Simulation summary

* Ru₂ZnAl₃ (P4/mmm, no. 123), (110) facet, slab thickness = 8.8 Å: DFT-PBEsol work function 4.67 eV
* Co₂AlSi₂ (P3̄m1, no. 164), Sn at the Al position (Sn_Al), 1 of 9 replaced: DFT-r2SCAN substitution energy 2.28 eV
* akimotoite (MgSiO₃), Co at the Mg position (Co_Mg), 1 of 8 replaced: B1WC calculated widest gap near the Fermi level 3.854 eV, calculated gap between filled and empty levels 3.854 eV, net spin moment of the cell 3 μB, largest spin moment on one atom 2.661 μB; vs measured: undoped MgSiO3 (enstatite, Pbca): band gap = 8.8 eV (300 K, normal-incidence specular reflectance)
* MnAuSe4 (P2/m), Br substituting for Se (next to 2 Au and 1 Mn), 25% Br: DFT-HSE06 net spin moment of the cell 3.003 μB, largest spin moment on one atom 3.773 μB
* HfSnO4 (Pmmm), neutral Hf vacancy (site 2 of 2), 24-atom cell: DFT-PBEsol net spin moment of the cell 4 μB, largest spin moment on one atom 0.811 μB
* K₂SrZn₂S₄ (C2/m, no. 12), O at the S position (O_S) (3-fold site), 1 of 24 replaced: DFT-HSE06 substitution energy -0.30 eV
* TaSi7C8 (R3m): PET-OMAD-S (machine-learned potential) formation energy -0.17 eV per atom
* MgCd₂HgTe₄ (Amm2, no. 38), neutral Te vacancy (V_Te) (next to 2 Cd and 2 Hg), periodic cell with 32 atoms: DD-PBE0 calculated widest gap near the Fermi level 1.737 eV, calculated gap between filled and empty levels 1.737 eV